Simulation summary

We ran DD-PBE0 on HSE06 geometries on a La<sub>Hf</sub>-Ta<sub>Hf</sub> pair in ferroelectric orthorhombic HfO<sub>2</sub> (charge -3, spin 1/2, about C1 symmetry, nucleus: O with 1 Ta at 2.05 Å, 2 Hf at 2.07 Å and 1 La at 2.57 Å, 2.05 Å from the atom with the most spin) (remark: the electron may be partly the host's own) and found that its isotropic ¹⁷O hyperfine coupling a is 0.86 MHz, its axial ¹⁷O hyperfine coupling b (A∥ = a + 2b) is -4.57 MHz and its net spin on the atom (in its Voronoi cell) is 0.049 electrons.
We ran r2SCAN on HSE06 geometries on a Zn<sub>Al</sub>-V<sub>O</sub> pair in sapphire (Al<sub>2</sub>O<sub>3</sub>) (charge 0, spin 1/2, about C1 symmetry, nucleus: O with 3 Al at 1.80 to 1.94 Å and 1 Zn at 2.17 Å, 2.17 Å from the atom with the most spin) (remark: in a test radical the isotropic part was over 25% off the all-electron value) and found that its isotropic ¹⁷O hyperfine coupling a is -25.3 MHz and its axial ¹⁷O hyperfine coupling b (A∥ = a + 2b) is -5.57 MHz.